First-principles data

r2SCAN with semicore states run on amorphous In-Zn oxide (In:Zn = 1:5), Zn atom (bonded to 4 O at 1.96 to 2.20 Å), defect-free, quenched sample 3 (remark: such values missed their lab check; a learned potential made the glass) finished: quadrupole coupling C_Q of ⁶⁷Zn = 32.6 MHz
LAK on r2SCAN geometries run on a-InGaO (In:Ga = 1:5), Ga atom (bonded to 5 O; to 4 O without the defect; 2.64 Å from the defect) at interstitial H (charge -1; as a hydroxyl; nearest metals Ga at 2.4 Å, In at 2.6 Å, Ga at 2.6 Å, Ga at 2.9 Å and In at 3.2 Å) (remark: such values missed their lab check; a learned potential made the glass; metals trap two of the electrons, and in HSE06 such forms are almost never as stable as charge +1; includes a lasting rearrangement of the glass) finished: quadrupole coupling C_Q of ⁷¹Ga = 13.2 MHz
r2SCAN run on zinc-blende indium phosphide, defect pair of phosphorus-site oxygen and indium-site silicon, lowest-energy structure taken separately for each charge finished: transition level above valence band (+2/0) = 0.45 eV, pressure coefficient of the transition level's height above the valence band (+2/0) = -67 meV/GPa, pressure coefficient of the transition level's depth below the conduction band (+2/0) = 153 meV/GPa
HISS run on one Cl atom replacing one O atom in amorphous In-Ga oxide (In:Ga atomic ratio 2:1), O site, defect-free cell: d(O–Ga) = 1.85, 2.23 Å, d(O–In) = 2.17, 2.18 Å (remark: a learned potential made the glass; not checked against measurements; one site in one model) finished: Fermi level, counted upwards from the conduction band minimum, at which the ion takes two electrons and parts into a neutral O vacancy and a distant ion (charge +1) = 0.07 eV
rev-vdW-DF2 run on (101)-oriented alpha-cristobalite SiO2 with 4.9 Q3 Si-OH surface sites per nm², band of the Si-O stretch of OH bonded to In and Si (one mode per cell) at the reacting site after the step In-O-H* + HfCl4 → In-O-HfCl3* + HCl (earlier: InMe3 binds at O-H and loses Me as CH4, then H2O replaces the grafted group's Me with OH, releasing CH4 (twice)), supercell cross-section 1.6 nm² (remark: the product may have lower forms) finished: mean length of the stretching bonds = 1.676 Å
TASK on r2SCAN geometries run on BP (F-43m) with O on 3.12% of the P sites (1.3×10²¹ cm⁻³), periodic array of neutral dopants, at the undoped r2SCAN lattice, site symmetry 3m, no spin-orbit coupling (remark: not checked against measurements) finished: computed mean energy of the majority-spin impurity band in the gap (above the valence band edge) = 0.63 eV, computed bottom of the majority-spin impurity band in the gap (above the valence band edge) = 0.50 eV, computed top of the majority-spin impurity band in the gap (above the valence band edge) = 0.71 eV, filling of the majority-spin impurity band in the gap = 100 %, share on O of the majority-spin impurity band in the gap = 6 %, share on O's neighbors of the majority-spin impurity band in the gap = 41 %
PBEsol ΔSCF on r2SCAN+rVV10 geometries run on clean Co(0001), surface Co atom (bonded to 9 Co, and to Cl of the adsorbate; 0.1 Å above the adsorbate-free surface's top heavy atom; one of 2 alike) beside the adsorbed product of the step BCl3 → BCl2* + Cl*, adsorbate coverage of 1.19 per nm² (remark: its lab check passed, but had no case like this; its calibration, in a metal, may not carry over; the product may have lower forms; about the mean of a spin-split line) finished: core-level Co 2p3/2 binding energy (from the Fermi level, calibrated to one measured line) = 778.16 eV
LAK ΔSCF on r2SCAN geometries run on amorphous phase of InGaZnO4 (3 K/ps quench), nearest metal to an H on metal at an O vacancy holding one H (charge -1; with two electrons trapped on metals) (remark: not checked against measurements; a learned potential made the glass; without the cell's charged background, about 0.2 eV higher per unit of positive charge; some sites may ionize in a larger cell; most sites are probably less stable than at charge +1) finished: core-level In 3d binding-energy shift (relative to its element's mean in the defect-free film, mean over 6 sites where that is In) = -0.10 eV, core-level In 3d binding-energy shift (relative to its element's mean in the defect-free film, lowest of 6 sites where that is In) = -0.57 eV, core-level In 3d binding-energy shift (relative to its element's mean in the defect-free film, highest of 6 sites where that is In) = 0.24 eV